Ti2Mo2SSe7 (P3m1) was studied in r2SCAN+rVV10, where its formation enthalpy equals -1.0 eV/atom.

RuNiZnGa (F-43m) was studied in r2SCAN meta-GGA, where its formation enthalpy equals -0.3 eV/atom.

Within r2SCAN+rVV10, Al3BAs4 (R3m) is found to have a formation enthalpy of -0.3 eV/atom.

Cd2SeTe (P3m1) was studied in DFT (PBEsol), where its formation enthalpy equals -0.4 eV/atom.

Be2Si2PSb3 (C2) was studied in r2SCAN-L, where its formation enthalpy equals 0.0 eV/atom.

InPS (P21/m) was studied in DFT (PBEsol), where its formation enthalpy equals -0.3 eV/atom.

Hg2Mg2Se3Te (P-4m2) was studied in WC, where its formation enthalpy equals -0.7 eV/atom.

Within r2SCAN meta-GGA, Y2Zr2O7 (yttrium zirconate) (C2/m) is found to have a formation enthalpy of -3.7 eV/atom. In the lab, Y2Zr2O7 (Fm-3m) shows a formation enthalpy of -985.18 kcal/mol (298 K).

Within TPSS, GaAl3SbAs3 (R3m) (remark: doubtful: it includes the strain energy of another functional's geometry) is found to have a formation enthalpy of -0.4 eV/atom.

Within SCAN+rVV10, Mg2HfO4 (C2/m) (remark: doubtful: it includes the strain energy of another functional's geometry) is found to have a formation enthalpy of -3.4 eV/atom.

Within r2SCAN+SOC, YInSc2Al2N6 (Cm) is found to have a formation enthalpy of -1.4 eV/atom.

NaHSe (sodium hydroselenide) (P21/m) was studied in HSE06 hybrid DFT, where its formation enthalpy equals -0.7 eV/atom. In the lab, NaHSe (II, R-3m) shows a formation enthalpy of -27.8 kcal/mol.

PdAgO2 (P63/mmc) was studied in r2SCAN meta-GGA (remark: doubtful), where its formation enthalpy equals -0.3 eV/atom.

K2PbZrTe4 (P2/m) was studied in AM05, where its formation enthalpy equals -0.9 eV/atom.

Within DFT (PBEsol), Lu3SeS2 (P-3m1) is found to have a formation enthalpy of -1.9 eV/atom.

In2Al2AsSb3 (R3m) was studied in r2SCAN meta-GGA, where its formation enthalpy equals -0.3 eV/atom.

HfZr2S6 (C2/m) was studied in DFT (PBEsol), where its formation enthalpy equals -1.5 eV/atom.

Ga5AlP4Sb2 (Pmm2) was studied in DFT-LDA (remark: doubtful: it includes the strain energy of another functional's geometry), where its formation enthalpy equals -0.3 eV/atom.

Within rev-vdW-DF2, HfSnS2 (R-3m) is found to have a formation enthalpy of -1.3 eV/atom.

Mo3SnS7Te (P3m1) was studied in r2SCAN+D3(BJ), where its formation enthalpy equals -0.7 eV/atom.

BaGa2Te4 (P4/nbm) was studied in DFT-LDA, where its formation enthalpy equals -0.8 eV/atom.

SrCo2In2 (I4/mmm) was studied in DFT-LDA, where its formation enthalpy equals 0.0 eV/atom.

WRuCoCu (Pmmm) was studied in MS-B86bl (remark: doubtful: it includes the strain energy of another functional's geometry), where its formation enthalpy equals 0.2 eV/atom.

Within HSE06 hybrid DFT, NaGaIn2F6 (R-3m) is found to have a formation enthalpy of -2.4 eV/atom.

Within RPA@r2SCAN, ScPdAs (F-43m) is found to have a formation enthalpy of -1.1 eV/atom.

Ta3Co4Rh (Cmmm) was studied in SevenNet-0 (machine-learned potential), where its formation enthalpy equals -0.2 eV/atom.

SrIr2In2 (I4/mmm) was studied in MS-B86bl, where its formation enthalpy equals -0.3 eV/atom.

Within AM05, Au2AgIn (I4/mmm) (remark: doubtful: it includes the strain energy of another functional's geometry) is found to have a formation enthalpy of -0.1 eV/atom.

Within PET-OMAD-S (machine-learned potential), ZrIn2Ga (P4/mmm) is found to have a formation enthalpy of -0.3 eV/atom.

Within DFT (PBEsol), Y3Ag2Ga (P4/mmm) is found to have a formation enthalpy of -0.5 eV/atom.

Within DFT (PBEsol), Sr2PdCuAs2 (P-6m2) is found to have a formation enthalpy of -0.9 eV/atom.

Within HSE06 hybrid DFT, ZnAl2SnAs4 (I-42m) is found to have a formation enthalpy of -0.4 eV/atom.